Computed values

RbKBrI (P4/mmm), (110) surface, 14.1 Å film; DFT (PBEsol); electron affinity 1.88 eV
GeSi3 (P2/m, no. 10); DFT (PBE); volume 21.2 Å³/atom
TaWS2Se2 (P3m1, no. 156), I_Se (next to 3 W), 1 in every 8 substituted; LAK (remark: doubtful: it includes the strain energy of another functional's geometry); substitution energy 1.63 eV
rock salt CdO, (001) surface, 4.8 Å slab; DFT (PBE); density of states within about 0.2 eV of the Fermi level 0.073 states/eV per atom
Cd4HgS5 (R3m); DFT (PBE); volume 26.3 Å³/atom
GaAlS3 (C2/m), (100) surface, 22.7 Å film; HSE06@PBE; theoretical smallest direct gap 2.444 eV
Nb, slab model of the (001) surface, thickness ≈ 12 Å, Fe substituted for the outermost Nb; r²SCAN+rVV10; density of states within about 0.2 eV of the Fermi level 1.028 states/eV per atom; spin polarisation near the Fermi level 9.79 %; largest spin moment on one atom 2.877 μB
GeSb2Te4 (R3m); r²SCAN+rVV10; lattice constant a 4.247 Å; lattice constant c 42.02 Å